Task: estimate the PBE0-D3(BJ)/SMD//B3LYP-D4 result for the aqueous cleavage of the B-N bond of B(NH2)(OH)-NHB(NH2)2 (a cluster model of boron nitride) by water (3 further explicit waters, in pure water, associative path) (remark: this method missed its lab check; the change with temperature is unreliable).
Answer: log10 of the per-bond transition state theory rate in s⁻¹ at 80 °C in pure H2O 0.6 and log10 of the per-bond transition state theory rate in s⁻¹ at 160 °C in pure H2O 1.0

Task: estimate the r²SCAN-D4/SMD//B3LYP-D4 result for the Si–N bond-breaking reaction between HF and SiF<sub>2</sub>-NH in the Si3N4 model ring SiF<sub>2</sub>NH(SiH<sub>2</sub>NH) under aqueous conditions (associative pathway, 3 additional explicit waters, etchant concentration 1 mol/L) (remark: this method missed its lab check; the change with temperature is unreliable; ωB97M-V's Si-N barriers are far below those from measured etch rates).
Answer: base-10 logarithm of the per-bond Eyring rate in s⁻¹ at 80 °C and an etchant concentration of 1 mol L⁻¹ 7.5